compound  system  functional  remark  result
P-4m2 phase of GaAlAs₂ in which carbon substitutes for 6.25% of the arsenic atoms (1.4×10²¹ dopants per cm³)  ordered-alloy model, periodic arrangement of neutral dopant atoms, cell size and shape as in the undoped r2SCAN bulk  DFT-r2SCAN  the same calculation in HSE06 missed its lab check  relative spin-orbit correction to the hole conductivity mass (host bands held rigid, equal hole density) 19 %
cubic BN (F-43m) with Be at 3.12% of the B positions and a dopant density of 2.7 × 10²¹ /cm³  periodic dopants in charge state q = 0, undoped lattice parameters from r2SCAN  DFT-r2SCAN  the same calculation in HSE06 missed its lab check  relative spin-orbit correction to the hole conductivity mass (host bands held rigid, equal hole density) 1 %
GaAlAs₂ in the P-4m2 structure with 6.25% substitution of Al by Si (6.8×10²⁰ cm⁻³)  ordered-alloy model, periodic arrangement of neutral dopant atoms, cell size and shape as in the undoped r2SCAN bulk  DFT-r2SCAN  the same calculation in HSE06 missed its lab check  [m_opt(SOC) − m_opt(no SOC)]/m_opt(no SOC) for the rigid-band pristine host with the same number of electrons 0.0 %